DFT results

orthorhombic CsH2I (Pmmn, no. 59) was studied in PET-MAD-S 1.6+D3(BJ) (machine-learned potential), where its formation energy equals -1.0 eV/atom. Within r2SCAN meta-GGA, tetragonal Ta8Al2SiGe (P422, no. 89) is found to have a density of 13.30 g/cm³, a mean distance to the nearest neighbour of 2.613 Å, a lattice constant a of 6.270 Å, a lattice constant c of 5.089 Å, a mean distance from Si to its 10 nearest neighbours of 2.627 Å and a mean distance from Ge to its 10 nearest neighbours of 2.677 Å. orthorhombic Hf3PbO8 (Immm, no. 71) (-1% biaxial strain in the (001) plane) was studied in r2SCAN meta-GGA (remark: without LO-TO splitting), where its highest zone-center phonon equals 789 cm-1. Zr3S4Te2 (P-3m1) (+0.5% biaxial strain in the (0001) plane) was studied in r²SCAN+rVV10 (remark: without LO-TO splitting), where its highest zone-center phonon equals 319 cm-1. Within r2SCAN meta-GGA, cubic BaCd2 (Fd-3m, no. 227) is found to have a resistivity at 300 K of 104 μΩ cm. monoclinic Bi3SbS4Te2 (Pm, no. 6) was studied in r²SCAN+D3(BJ) (remark: doubtful: the cell and its end members may not have kept one structure), where its energy of mixing from Bi2S2Te and Sb2S2Te in the R-3m structure equals -1.619 meV/atom. 4H-zinc sulphide (P6_3mc, no. 186) (at 2.5 GPa) was studied in HSE06 hybrid DFT (remark: doubtful: the cell may not be fully relaxed), where its lattice constant a equals 3.792 Å, its lattice constant c equals 12.41 Å, its density equals 4.190 g/cm³, its mean distance to the nearest neighbour equals 2.323 Å, its shortest distance from Zn to its first shell of neighbours equals 2.322 Å and its longest distance from Zn to its first shell of neighbours equals 2.327 Å. Experiment gives ZnS (4H, P63mc) at ambient pressure a = 3.81, c = 12.45 Å. Experiment gives ZnS (phase not stated) at ambient pressure a density of 4 g/cm³. rock-salt lead telluride (+2.4% uniaxial strain along [111]) was studied in DFT (PBEsol), where its theoretical smallest direct gap equals 0.627 eV. As measured, unstrained PbTe (rocksalt, Fm-3m) has a smallest direct gap of 0.32 eV (300 K, direct). Within rVV10, Zr2SnSe3Te3 (P3m1) is found to have a formation energy of -0.8 eV/atom. tetragonal Ca4Cd4SiGe3 (I4mm, no. 107) was studied in DFT (PBEsol), where its bulk modulus equals 55 GPa. Within HSE06 hybrid DFT, tetragonal Ta3Nb2Au (P4/mmm, no. 123) is found to have a theoretical band gap of 0.0 eV. Within DFT (PBEsol), tetragonal MgZnCdBeSe4 (I-4, no. 82) is found to have a hole mass (harmonic mean over directions) of 0.423 m_e, a shear modulus (Hill average) of 24.23 GPa, a Young's modulus (Hill average) of 64.03 GPa, an elastic constant C11 of 82.61 GPa and an elastic constant C12 of 49.85 GPa. orthorhombic ZrMoSe4 (Pmmn, no. 59) (on the lattice of ZrMoS4) was studied in r²SCAN+rVV10, where its mean distance to the nearest neighbour equals 2.540 Å and its mean distance from the Se site to its 3 nearest neighbours equals 2.578 Å. cubic HfIn3N4 (Pm-3m, no. 221) was studied in r2SCAN meta-GGA, where its volume equals 13 Å³/atom. Within r2SCAN meta-GGA, rhombohedral CsLaSe2 (R-3m, no. 166) (remark: without LO-TO splitting) is found to have a highest zone-center phonon of 163 cm-1. tetragonal LaBi2O4I (P4/mmm, no. 123) was studied in DFT (PBEsol), where its theoretical band gap equals 1.3 eV.